Task: estimate the r2SCAN result for Ni5CuGe2 in Pbam.
Answer: product of resistivity and electron mean free path along the least favourable axis 18.6 ×10⁻¹⁶ Ω m²

Q: What does r2SCAN give for MgZr2Ir3 in P4/mmm, no. 123?
A: The volume is 16.9 A^3/atom.